| formula | space group | system | functional | remark | log₁₀(N_vac/N_host) for a trapped Ar fraction of 0.5 at T = 100 °C | log₁₀(N_vac/N_host) for a trapped Ar fraction of 0.5 at T = 400 °C | log₁₀(N_vac/N_host) for a trapped Ar fraction of 0.5 at T = 800 °C |
|---|---|---|---|---|---|---|---|
| Pt | No. 225 | Ar–vacancy complex | r²SCAN+rVV10 on rescaled r²SCAN geometries | not checked against measurements; run without spin, though r2SCAN would give the crystal moments; the small cell strains the interstitial, raising its energy | -76.9 | -42.2 | -26.2 |
| RhSi | No. 62 | bound Ar–vacancy pair, with the vacancy on the Rh site, | RPBE on rescaled r²SCAN geometries | not checked against measurements; the small cell strains the interstitial, raising its energy | -47.4 | -26.5 | -16.7 |
| IrSi | No. 62 | bound Ar–vacancy pair, with the vacancy on the Si site, | DFT (r2SCAN) | not checked against measurements; the small cell strains the interstitial, raising its energy | -45.1 | -25.2 | -15.9 |
| TiAlN₂ | No. 141 | bound Ar–vacancy pair, with the vacancy on the Al site, | PBEsol on rescaled r²SCAN geometries | not checked against measurements; the small cell strains the interstitial, raising its energy; the lone vacancy reconstructs, with one Ti atom moved from its own site to a site of Al | -67.3 | -37.3 | -23.3 |